Compound	Symmetry	Method	Result
FeCoNiSi	F4̄3m, no. 216	r²SCAN	highest magnetic moment on any atom 2.99 μB; saturation magnetisation μ_0M_s 0.00 T; unsigned degree of spin polarisation at EF 0.0 %; magnetic energy difference ΔE = E_other − EFM (lowest-energy other order) -17 meV per magnetic atom
NaGe₂N₃	Cmc2₁, no. 36	GGA-PBE	density 4.62 g cm⁻³; formation energy with respect to competing phases -114 meV atom⁻¹; energy of cohesion 4.24 eV per atom
Li4Fe3RuO8	R-3m	r2SCAN+U	density 4.82 g cm⁻³; formation energy with respect to competing phases 42 meV atom⁻¹; DOS at the Fermi level 0.19 per eV per atom
CoBeB	Fmmm	r²SCAN	net magnetization 0.00 μB per atom
Zn₂(OH)₄·5H₂O	C2, no. 5	r2SCAN+rVV10	net magnetization 0.00 μB per atom
RbPtTe	P6₃/mmc, no. 194	r²SCAN	bulk modulus B0 43 GPa
RbV₂OSe₂	P4/mmm, no. 123	r2SCAN+rVV10	highest magnetic moment on any atom 1.62 μB; saturation magnetisation μ_0M_s 0.00 T; unsigned degree of spin polarisation at EF 0.0 %; magnetic energy difference ΔE = E_other − EFM (lowest-energy other order) -212 meV per magnetic atom
AcTaO₄	C2/c, no. 15	r²SCAN	bulk modulus B0 103 GPa